Calculated properties

According to HSE06, monoclinic B5 Ga1 N3 Sb3 in Cm, No. 8 has an average DOS within approximately ±0.4 eV of the Fermi level of 0.107 states/eV per atom.